Calculated properties

MgTiF6 in R-3 by G0W0@r²SCAN -> calculated Eg,dir − Eg (G0W0, no excitonic effects) 0.01 eV